Calculations on a surface O atom (bonded to Si, and to S of the adsorbate; 2.3 Å below the adsorbate-free surface's top heavy atom) beside adsorbed atomic S on amorphous SiO2 with 4.1 OH groups/nm² (coverage = 0.69/nm2) with r2SCAN+rVV10 (remark: one small patch, and a learned potential made the glass; the surface is metastable, as it has a lower form; a bond of the surface opens) yield a d(O–Si) of 1.66 Å and an oxygen–sulfur bond distance to the adsorbate of 1.69 Å.

With r2SCAN on HSE06 geometries, we obtain for a vacant In site (Va_In) in IGZO (P2/m) (Ga and Zn ordered in rows, charge 0, spin 1/2, on the In site with 6 O at a mean 2.19 Å, about C1 symmetry, nucleus: O with 1 O at 1.31 Å and 1 In at 2.41 Å, part of the defect and with the most spin) (remark: the state is in doubt; the sign means little, as η is near 1) a ¹⁷O NQCC of -14.2 MHz.